Computed values

Q: What does Boltzmann equation in PET-MAD, on a structure that the potential relaxed and DFT didn't give for MgS (space group Fm$\bar{3}$m, cubic) (temperature: 300, grain: 20)?
A: The mean lattice thermal conductivity κ$_{L}$ at room temperature (BTE, machine learning potential) is 17.76 W/m-K, the maximum directional lattice thermal conductivity κ$_{lat}$ at room temperature (BTE with MLIP force constants) is 17.76 W/m-K, the MLIP-BTE phonon thermal conductivity at room temperature, minimised over all directions is 17.76 W/m-K, the κ$_{L}$,max/κ$_{L}$,min at room temperature (MLIP, BTE) is 1.00, the isotropic average of κ$_{l}$ at room temperature in the absence of isotopic disorder (MLFF-based Boltzmann transport calculation) is 18.70 W/m-K and the average fractional linewidth Γ/ω at room temperature from the phonon BTE with an ML potential is 1.30 %.

Q: What does r²SCAN give for Pd$_{6}$Ag$_{5}$Zn (space group Immm, orthorhombic)?
A: The formation energy per atom is -0.15 eV per atom.

Task: estimate the r²SCAN result for the (11$\bar{2}$0) surface plane of TiSi$_{3}$C$_{4}$ (space group P3m1, trigonal).
Answer: E$_{surf}$ 2.34 J/m²

Task: estimate the HSE result for RaSi$_{4}$O$_{9}$ (space group P321, trigonal).
Answer: mean atomic volume 12.0 Å3/atom

Q: What does DD-r2SCANH with spin-orbit coupling give for CuZn$_{2}$GaTe$_{4}$ (space group I$\bar{4}$, tetragonal)?
A: The excess of the smallest direct bandgap over the fundamental bandgap at the DD-r2SCANH level is 0.00 eV.

Task: estimate the r²SCAN result for ScBr$_{3}$ (space group R$\bar{3}$c, rhombohedral).
Answer: calculated band-gap energy 2.77 eV
As measured, ScBr3 (R-3) has an optical gap of 3.5 eV (p to d band edge, approximate, optical absorption).

Q: What does GGA-PBEsol give for Sc$_{2}$Nb$_{2}$InC$_{3}$ (space group P6$_{3}$/mmc, hexagonal)?
A: The density is 6.29 g/cm³, the energy above the lowest-energy combination of other phases is -37 meV atom⁻¹ and the total DOS at the Fermi energy is 0.28 per eV per atom.

Q: What does GGA-PBEsol give for TaB$_{2}$ (space group R$\bar{3}$m, rhombohedral)?
A: The formation energy per atom is -0.72 eV per atom.
In the lab, TaB2 (P6/mmm) shows a formation enthalpy of -50.2 kcal/mol.